{"formula": "aqueous oxidation of the Si-Si bond of SiH-Si across the dimer of a nine-atom cage cut from Si(100) and capped with H (a cluster model of silicon) by H2O2", "case": "3 further explicit waters, etchant at 1 mol/L, an alternative to the lowest path found, one-step oxidation", "xc": "r2SCAN-D4/SMD//B3LYP-D4", "remark": "this method missed its lab check", "Gibbs energy barrier at 25 °C (largest rise from the reactants or any minimum reached first) [kJ/mol]": 88.9}
{"formula": "gaseous SeCl(NHMe)⁺", "case": "doublet, cation of: chloro(methylamido)selenium", "xc": "ωB97X-D3(BJ)", "Se-Cl distance [Å]": 2.084, "Se-N distance [Å]": 1.761, "Cl-Se-N angle [degrees]": 100}
{"formula": "single gas-phase pair of neutral F and Ca atoms", "case": "lowest electronic state found, the interaction energy over the bare nuclei's repulsion", "xc": "scalar-relativistic r2SCAN", "remark": "not checked against measurements", "screening function (0.125 Å apart)": 0.442, "screening function (0.15 Å apart)": 0.389, "screening function (0.2 Å apart)": 0.303, "screening function (0.25 Å apart)": 0.237, "screening function (0.3 Å apart)": 0.189, "screening function (0.35 Å apart)": 0.155}
{"formula": "rutile TiO2", "sg": "P42/mnm", "case": "H on O's site", "xc": "r2SCAN meta-GGA", "distance from the H atom to its nearest neighbour, Ti (charge 0) [Å]": 2.01, "displacement of the H atom from the lattice site (charge 0) [Å]": 0.04}
{"formula": "the reaction chd* → cyclo[CH2CHCHCHCHCH]* + H* on Si-terminated Mo5Si3(110)", "case": "chd: 1,3-cyclohexadiene", "xc": "r2SCAN+rVV10//rev-vdW-DF2", "remark": "the same calculation in rev-vdW-DF2 missed its lab check; the barrier may be too low, as DFT didn't follow the whole path", "activation barrier from the adsorbed reactant [eV]": 1.10, "energy of the transition state relative to the gas-phase reactant [eV]": -0.93}
{"formula": "O₃ adsorption complex on clean W(110)", "case": "coverage 0.88 per nm², reacted: split into 3 × O (on W), 2 O-O bonds opened", "xc": "vdW-DF2", "shortest bond from adsorbate O to surface W [Å]": 2.08}
{"formula": "single N₂ molecule in an interstitial position in amorphous 2:1 In-Ga oxide", "case": "at a site beside a void where it rests at charge 0 as an N2 molecule, with N bonded to no metal, and N bonded to no metal, Fermi level at the conduction band minimum, against N2 gas", "xc": "HSE06 (relaxed in HSE06)", "remark": "a learned potential made the glass; not checked against measurements; without dispersion; one site in one model; the glass itself moved as HSE06 relaxed it", "formation energy (charge 0) [eV]": 2.57}
{"formula": "otherwise H-covered Si0.75Ge0.25(001)-2×1", "case": "reaction SiH2Cl2(g) → SiH2Cl* + Cl* (dissociative adsorption) at the two atoms of one dimer (bare Si and bare Si), 2.41 nm² cell", "xc": "RPBE//r2SCAN+rVV10", "remark": "r2SCAN+rVV10 missed its lab check on barriers; one random arrangement of the alloy", "activation barrier (from the adsorbed state) [eV]": 0.08, "transition-state energy (relative to the separated reactants) [eV]": 0.20, "reverse barrier [eV]": 1.85, "overall barrier (largest rise from any state to a later one) [eV]": 0.20}
{"formula": "gas-phase dissociative electron attachment e⁻ + Ga(OMe) → Ga⁻ + OCH3", "xc": "PBE0-D3(BJ)//ωB97X-D3(BJ)", "remark": "not checked against measurements; an atom's spin-orbit lowering may be too small", "thermochemical threshold energy at 0 K [eV]": 3.56}
{"formula": "adsorbate-free CoSi₂(111) cut to expose an intact Si-Co-Si sandwich layer", "case": "Hf atom (bonded to 3 N and 5 C) of intact adsorbed HfCp(NMe2)3, coverage 0.91 per nm²", "xc": "PBEsol ΔSCF on r2SCAN+rVV10 geometries", "remark": "not checked against measurements; less sure for a transition metal in a compound", "core-level Hf 4f7/2 binding-energy shift (relative to Hf bonded to 3 N and 5 C in gaseous HfCp(NMe2)3, after adding the adsorbate-free surface's work function) [eV]": 1.36}
{"formula": "biaxially strained Cl-covered Si(001)-(2×1), ε = +3.0%", "case": "reaction SiH4(g) + Cl* → H* + SiH3Cl(g) (exchange with a surface group; the two bonds swap partners) at a surface Si atom, 2.51 nm² cell", "xc": "transition-state theory on r2SCAN+rVV10", "remark": "not checked against measurements", "log10 of the rate of crossing the barrier in s⁻¹ (from the gas at 1 Torr, per free site, 400 °C)": -7.6, "log10 of the rate of crossing the barrier in s⁻¹ (from the gas at 1 Torr, per free site, 600 °C)": -5.1, "log10 of the rate of crossing the barrier in s⁻¹ (from the gas at 1 Torr, per free site, 800 °C)": -3.5, "log10 of the rate of crossing the barrier in s⁻¹ (from the gas at 1 Torr, per free site, 1000 °C)": -2.3}
{"formula": "SiH₄ on clean InP(110)", "case": "coverage 0.68 per nm², intact", "xc": "r2SCAN+rVV10", "deformation energy of the surface [eV]": 0.01, "deformation energy of the adsorbate [eV]": 0.01, "interaction energy of the deformed adsorbate and surface [eV]": -0.38, "nonlocal dispersion term of the adsorption energy [eV]": -0.15, "zero-point energy change on adsorption [eV]": 0.03, "highest harmonic wavenumber of the adsorbate [cm-1]": 2258}
{"formula": "single Ti adatom on the Si-terminated (010) surface of C49-TiSi₂", "case": "ideal cut, lowest-energy termination", "xc": "RPBE", "remark": "the same calculation in r2SCAN missed its lab check on pure metals' adatoms; its lowest form is Si vacancy plus Ti on Si's site plus 2 × Si adatom; a lower path may exist; this ideal face wouldn't be stable in equilibrium", "saddle-point energy relative to the unreconstructed defect (across [100]) [eV]": 0.28}
{"formula": "gaseous Co(CO)(NO)(NCMe)⁺", "case": "doublet, cation of: (acetonitrile)(carbonyl)(nitrosyl)cobalt", "xc": "ωB97X-D3(BJ)", "Hirshfeld charge on the Co atom [e]": 0.36, "Hirshfeld charge on the carbonyl ligand [e]": 0.18, "Hirshfeld charge on the nitrosyl ligand [e]": 0.14, "Hirshfeld charge on the acetonitrile ligand [e]": 0.31, "Hirshfeld spin population on the Co atom": 1.84, "Hirshfeld spin population on the carbonyl ligand": 0.00}
{"formula": "monoclinic YAl₃N₄", "sg": "No. 8", "case": "substitutional chromium impurity at the yttrium site, an ordered alloy", "xc": "DD-RSH-CAM", "remark": "this method missed its lab check on levels", "zero phonon line (hole capture at charge 0) [eV]": 2.17, "relaxation energy (hole capture at charge 0) [eV]": 0.93, "mean phonon energy (hole capture at charge 0) [meV]": 80, "lower bound on the Huang Rhys factor (hole capture at charge 0)": 11.7, "classical barrier to nonradiative capture (hole capture at charge 0) [eV]": 0.41, "emission peak if radiative (hole capture at charge 0) [eV]": 1.24}
{"formula": "ZnF₂(110) surface", "case": "reaction ZnH* + F* + H2(g) → ZnH2* + HF(g) at a top Zn atom (originally bonded to 5 F), 1.65 nm² cell", "xc": "r2SCAN+rVV10", "remark": "not checked against measurements; a state may be metastable", "reaction energy of the ligand's uptake [eV]": 1.51}